DFT results

We ran r2SCAN meta-GGA on zinc-blende Si$_{0.5}$Ge$_{0.5}$(110) surface (15.8 Å film with H-terminated surfaces) (remark: doubtful: it includes the strain energy of another functional's geometry) and found that its surface energy referenced to the bulk and molecular H$_2$ is 0.232 J m⁻².

When 4H-SiC(10-10) surface (10.7 Å film with H-terminated surfaces) is calculated with PET-OMAD-S (machine-learned potential), the surface energy referenced to the bulk and molecular H$_2$ is -0.029 J m⁻².